DFT results

With HSE06, we obtain for a Si atom occupying an Al lattice site next to a Mg atom occupying an Al lattice site in 2H-AlN (charge +1, spin 1/2, about C1 symmetry, nucleus: Al with 4 N at 1.87 to 1.91 Å, 1.91 Å from the atom with the most spin) a ²⁷Al quadrupolar coupling constant of 5.84 MHz, an electric field gradient asymmetry parameter of 0.45, a local spin population from Voronoi analysis of -0.004 electrons, a site-projected net spin of s character (PAW sphere) of -0.003 electrons, a Np↑ − Np↓ in the atom's PAW sphere of -0.005 electrons and a d-orbital spin population in the atom's PAW sphere of 0.003 electrons.

With r²SCAN on HSE06 geometries, we obtain for a Ru atom occupying an Al lattice site in sapphire (Al2O3) (charge +2, spin 3/2, about C3 symmetry, nucleus: Al with 6 O at 1.80 to 2.08 Å, 2.74 Å from the atom with the most spin) a ²⁷Al quadrupolar coupling constant of 8.33 MHz and a local spin population from Voronoi analysis of 0.002 electrons.